Formula  Space group  Method  Remark  Result
hilgardite-type Sr₂B₅O₉Cl  -  DFT-r2SCAN  -  44 component of the elastic stiffness tensor in Voigt notation 67.5 GPa; 55 component of the elastic stiffness tensor in Voigt notation 58.2 GPa; 66 component of the elastic stiffness tensor in Voigt notation 23.0 GPa
Ba₂Ag₂Te₃  C2/m, No. 12  r²SCAN+rVV10  -  46 component of the elastic stiffness tensor in Voigt notation -0.1 GPa
ScHfGaGe₃  Amm2, No. 38  DFT-r2SCAN  -  44 component of the elastic stiffness tensor in Voigt notation 74.0 GPa; 55 component of the elastic stiffness tensor in Voigt notation 72.8 GPa; 66 component of the elastic stiffness tensor in Voigt notation 107 GPa
Hf₅S₈  C2/m, No. 12  DFT-r2SCAN  -  11 component of the elastic stiffness tensor in Voigt notation 114 GPa; 12 component of the elastic stiffness tensor in Voigt notation 48.5 GPa; 13 component of the elastic stiffness tensor in Voigt notation 47.8 GPa; 22 component of the elastic stiffness tensor in Voigt notation 149 GPa; 23 component of the elastic stiffness tensor in Voigt notation 41.8 GPa; 33 component of the elastic stiffness tensor in Voigt notation 152 GPa
MnGeO4  I41md  r²SCAN+U  -  11 component of the elastic stiffness tensor in Voigt notation 520 GPa; 12 component of the elastic stiffness tensor in Voigt notation 22.3 GPa; 13 component of the elastic stiffness tensor in Voigt notation 161 GPa; 33 component of the elastic stiffness tensor in Voigt notation 549 GPa; 44 component of the elastic stiffness tensor in Voigt notation 163 GPa; 66 component of the elastic stiffness tensor in Voigt notation 55.0 GPa
NiAsF  P2₁, No. 4  DFT-r2SCAN  -  44 component of the elastic stiffness tensor in Voigt notation 62.4 GPa; 55 component of the elastic stiffness tensor in Voigt notation 34.2 GPa; 66 component of the elastic stiffness tensor in Voigt notation 52.7 GPa; 15 component of the elastic stiffness tensor in Voigt notation -0.1 GPa; 25 component of the elastic stiffness tensor in Voigt notation -3.8 GPa; 35 component of the elastic stiffness tensor in Voigt notation -1.6 GPa
K₄Na₂Pd(HIO₆)₂·8H₂O  P1̄, No. 2  DFT-r2SCAN  -  24 component of the elastic stiffness tensor in Voigt notation 3.2 GPa; 25 component of the elastic stiffness tensor in Voigt notation 2.9 GPa; 26 component of the elastic stiffness tensor in Voigt notation -1.8 GPa; 34 component of the elastic stiffness tensor in Voigt notation 11.0 GPa; 35 component of the elastic stiffness tensor in Voigt notation 0.1 GPa; 36 component of the elastic stiffness tensor in Voigt notation 2.3 GPa
Yb2CuGe6  C2/m  DFT-r2SCAN  -  46 component of the elastic stiffness tensor in Voigt notation 0.2 GPa
C7H14ClNS2Sn  P-1  r²SCAN+rVV10  -  45 component of the elastic stiffness tensor in Voigt notation 2.1 GPa; 46 component of the elastic stiffness tensor in Voigt notation 0.0 GPa; 56 component of the elastic stiffness tensor in Voigt notation 2.5 GPa
ScPd₂Ag  P4/mmm, No. 123  DFT-r2SCAN  elastically unstable  11 component of the elastic stiffness tensor in Voigt notation 142 GPa; 12 component of the elastic stiffness tensor in Voigt notation 144 GPa; 13 component of the elastic stiffness tensor in Voigt notation 98.8 GPa; 33 component of the elastic stiffness tensor in Voigt notation 192 GPa; 44 component of the elastic stiffness tensor in Voigt notation 59.3 GPa; 66 component of the elastic stiffness tensor in Voigt notation 77.2 GPa
AuPO₄ (gold(III) phosphate)  C2/c, No. 15  DFT-r2SCAN  -  46 component of the elastic stiffness tensor in Voigt notation 2.0 GPa
Ca₂MnAlO₆  P2₁/c, No. 14  r²SCAN+U  -  11 component of the elastic stiffness tensor in Voigt notation 320 GPa; 12 component of the elastic stiffness tensor in Voigt notation 126 GPa; 13 component of the elastic stiffness tensor in Voigt notation 126 GPa; 22 component of the elastic stiffness tensor in Voigt notation 308 GPa; 23 component of the elastic stiffness tensor in Voigt notation 115 GPa; 33 component of the elastic stiffness tensor in Voigt notation 322 GPa
Y₂RuIn  P4/mmm, No. 123  DFT-r2SCAN  -  11 component of the elastic stiffness tensor in Voigt notation 156 GPa; 12 component of the elastic stiffness tensor in Voigt notation 42.3 GPa; 13 component of the elastic stiffness tensor in Voigt notation 66.1 GPa; 33 component of the elastic stiffness tensor in Voigt notation 88.6 GPa; 44 component of the elastic stiffness tensor in Voigt notation 47.0 GPa; 66 component of the elastic stiffness tensor in Voigt notation 39.5 GPa
CaVO(AsO₄)  P2₁, No. 4  DFT-r2SCAN  -  11 component of the elastic stiffness tensor in Voigt notation 178 GPa; 12 component of the elastic stiffness tensor in Voigt notation 62.8 GPa; 13 component of the elastic stiffness tensor in Voigt notation 46.6 GPa; 22 component of the elastic stiffness tensor in Voigt notation 202 GPa; 23 component of the elastic stiffness tensor in Voigt notation 43.0 GPa; 33 component of the elastic stiffness tensor in Voigt notation 101 GPa
In₂CrF₆  P1̄, No. 2  r²SCAN+U  -  44 component of the elastic stiffness tensor in Voigt notation 25.4 GPa; 55 component of the elastic stiffness tensor in Voigt notation 21.4 GPa; 66 component of the elastic stiffness tensor in Voigt notation 30.4 GPa; 14 component of the elastic stiffness tensor in Voigt notation 3.6 GPa; 15 component of the elastic stiffness tensor in Voigt notation 5.0 GPa; 16 component of the elastic stiffness tensor in Voigt notation -10.5 GPa
Ni4GeB  C2/c  DFT-r2SCAN  elastically unstable  11 component of the elastic stiffness tensor in Voigt notation 331 GPa; 12 component of the elastic stiffness tensor in Voigt notation 130 GPa; 13 component of the elastic stiffness tensor in Voigt notation 149 GPa; 22 component of the elastic stiffness tensor in Voigt notation 263 GPa; 23 component of the elastic stiffness tensor in Voigt notation 161 GPa; 33 component of the elastic stiffness tensor in Voigt notation 312 GPa
Y2MnIr4Ga3  P-4m2  DFT-r2SCAN  -  11 component of the elastic stiffness tensor in Voigt notation 210 GPa; 12 component of the elastic stiffness tensor in Voigt notation 95.4 GPa; 13 component of the elastic stiffness tensor in Voigt notation 137 GPa; 33 component of the elastic stiffness tensor in Voigt notation 203 GPa; 44 component of the elastic stiffness tensor in Voigt notation 23.3 GPa; 66 component of the elastic stiffness tensor in Voigt notation 47.3 GPa
CaMg2Rh  Pnma  DFT-r2SCAN  -  11 component of the elastic stiffness tensor in Voigt notation 94.0 GPa; 12 component of the elastic stiffness tensor in Voigt notation 49.0 GPa; 13 component of the elastic stiffness tensor in Voigt notation 35.9 GPa; 22 component of the elastic stiffness tensor in Voigt notation 81.6 GPa; 23 component of the elastic stiffness tensor in Voigt notation 45.0 GPa; 33 component of the elastic stiffness tensor in Voigt notation 78.1 GPa
C₁₅H₂₂O₃  P1, No. 1  r²SCAN+rVV10  -  24 component of the elastic stiffness tensor in Voigt notation -1.6 GPa; 25 component of the elastic stiffness tensor in Voigt notation 1.6 GPa; 26 component of the elastic stiffness tensor in Voigt notation -2.7 GPa; 34 component of the elastic stiffness tensor in Voigt notation -1.4 GPa; 35 component of the elastic stiffness tensor in Voigt notation -3.5 GPa; 36 component of the elastic stiffness tensor in Voigt notation 2.5 GPa
La₅TaN₆  C2/m, No. 12  DFT-r2SCAN  -  11 component of the elastic stiffness tensor in Voigt notation 253 GPa; 12 component of the elastic stiffness tensor in Voigt notation 105 GPa; 13 component of the elastic stiffness tensor in Voigt notation 91.5 GPa; 22 component of the elastic stiffness tensor in Voigt notation 240 GPa; 23 component of the elastic stiffness tensor in Voigt notation 87.1 GPa; 33 component of the elastic stiffness tensor in Voigt notation 263 GPa
weissbergite (thallium antimony sulfide)  -  r²SCAN+rVV10  -  44 component of the elastic stiffness tensor in Voigt notation 12.1 GPa; 55 component of the elastic stiffness tensor in Voigt notation 6.4 GPa; 66 component of the elastic stiffness tensor in Voigt notation 8.3 GPa; 14 component of the elastic stiffness tensor in Voigt notation 0.3 GPa; 15 component of the elastic stiffness tensor in Voigt notation 0.4 GPa; 16 component of the elastic stiffness tensor in Voigt notation -0.7 GPa
FeV₂O₅  Cmcm, No. 63  r²SCAN+U  -  11 component of the elastic stiffness tensor in Voigt notation 363 GPa; 12 component of the elastic stiffness tensor in Voigt notation 161 GPa; 13 component of the elastic stiffness tensor in Voigt notation 136 GPa; 22 component of the elastic stiffness tensor in Voigt notation 299 GPa; 23 component of the elastic stiffness tensor in Voigt notation 108 GPa; 33 component of the elastic stiffness tensor in Voigt notation 279 GPa
CuIr₂Te₄  Fd3̄m, No. 227  DFT-r2SCAN  -  11 component of the elastic stiffness tensor in Voigt notation 136 GPa; 12 component of the elastic stiffness tensor in Voigt notation 62.3 GPa; 44 component of the elastic stiffness tensor in Voigt notation 25.8 GPa
KNdGeS4  P21  r²SCAN+rVV10  -  44 component of the elastic stiffness tensor in Voigt notation 9.8 GPa; 55 component of the elastic stiffness tensor in Voigt notation 15.6 GPa; 66 component of the elastic stiffness tensor in Voigt notation 15.9 GPa; 15 component of the elastic stiffness tensor in Voigt notation -9.9 GPa; 25 component of the elastic stiffness tensor in Voigt notation 0.5 GPa; 35 component of the elastic stiffness tensor in Voigt notation 0.4 GPa